First-principles data

1. Pd3Te2Se6 (R-3): r2SCAN volumetric mass density 6.75 g/cm3, decomposition energy (negative if stable) 64 meV atom⁻¹, cohesion energy 3.12 eV/atom, density of states at the Fermi energy 0.57 per eV per atom
2. Gd3Si2O6Cl5 (C2/m): r2SCAN+U, at the ground state's structure Ce(III) 5d level depth below EC (est.) 0.63 eV
3. W3TaC4 (P-6m2), (11-20) surface plane: r2SCAN surface formation energy 3.57 J m-2
4. Hf4CaN6 (Cmcm): PBEsol computed minimum vertical gap between the valence and conduction bands 0.65 eV